Simulation summary

Compound, Symmetry, System, Method, Remark, Result
TaNb3C2Sb2, P3m1, -, r²SCAN, -, computed band gap 0.00 eV
Ag3WO3F3, R3, -, Hartree-Fock, doubtful: it relaxed to a cell whose proportions differ from the given one's by over 8%; without LO-TO splitting, highest zone-center phonon frequency 1019 cm-1
PdPtSb2, P-3m1, -, GGA-PBEsol, -, formation energy -0.44 eV/atom
CoI3, R-3, -, rVV10, without LO-TO splitting, highest zone-center phonon frequency 225 cm-1
TaIrRhNi, Pmmm, in the unit cell of HfIrRhNi, r²SCAN, -, net magnetic moment 0.17 μB/atom
Ba3Ca, P4/mmm, in the unit cell of Ba3Sr, HSE, -, computed band gap 0.00 eV
Cs6Au2I3Br, C2, -, HSE, -, density 4.113 g/cm³; mean distance to the nearest neighbour 3.753 Å; lattice constant a 9.355 Å; lattice constant b 16.19 Å; lattice constant c 9.348 Å; β of the conventional cell 109.6 °
NiCuAl2, P4/mmm, in the unit cell of NiPtAl2, r²SCAN, -, lowest optical phonon at the zone centre (negative if imaginary) 122.7 cm⁻¹
SrAg2S2, I41/amd, -2% [110] uniaxial strain, HSE, without LO-TO splitting, highest zone-center phonon frequency 339 cm-1
Sn4TeSeS6, R3m, -, GGA-PBEsol, -, formation energy -0.37 eV/atom
CoSn2, Fm-3m, "+1% (001) biaxial strain, out-of-plane dimension fixed", GGA-PBEsol, -, lowest optical phonon at the zone centre (negative if imaginary) 137.1 cm⁻¹
CrCo2Al, Fm-3m, +2% biaxial strain in the (001) plane, HSE, doubtful: the cell isn't fully relaxed, volume 12.9 Å³/atom